Simulation summary

DFT (LDA) run on bilayer of WSSe (S-W-Se from the bottom) sliding from AbA BaB to AbA CbC stacking, site order: bottom to top, uppercase = anion (remark: not checked against measurements) finished: peak shear stress between the layers on leaving the AbA BaB registry = 804 MPa